DFT results

Compound & Symmetry & System & Method & Result \\
\hline
Hf3ZrN2 & C2/m & - & RPBE & adsorption energy of H by RPBE -1.28 eV; adsorption energy of N by RPBE -2.75 eV; adsorption energy of H less that of N by RPBE 1.464 eV \\
Sc4TiCo5 & P4/mmm & (110) surface & RPBE & adsorption energy of H by RPBE -0.87 eV; adsorption energy of N by RPBE -1.93 eV; adsorption energy of H less that of N by RPBE 1.06 eV \\
Sr3Cu2Ga3 (001) surface & C2/m & - & RPBE & adsorption energy of H by RPBE -0.44 eV; adsorption energy of OH by RPBE -1.99 eV; adsorption energy of H less that of OH by RPBE 1.55 eV \\
NiCuSnSb (011) surface & Pmma & slab: large & RPBE & adsorption energy of H by RPBE -0.253 eV \\
ZrIrZn (130) surface & Cmcm & - & RPBE & adsorption energy of H by RPBE -0.431 eV \\
Y6Ni2Pt (0001) surface & P-62m & - & RPBE & adsorption energy of H by RPBE -1.08 eV; adsorption energy of S by RPBE -3.546 eV; adsorption energy of H less that of S by RPBE 2.46 eV \\
Zr5N6 & C2/m & - & RPBE & adsorption energy of H by RPBE -0.214 eV \\
Pd4Se (112) surface & P-42_1c & slab: large & RPBE & adsorption energy of H by RPBE -0.39 eV; adsorption energy of S by RPBE -1.21 eV; adsorption energy of H less that of S by RPBE 0.82 eV \\